Calculated properties

triclinic NpLa3O7 in P-1 | DFT (r2SCAN) | ΔE_f -3.69 eV per atom
BaCoC in Pnma | DFT (r2SCAN) | ΔE_f 0.04 eV per atom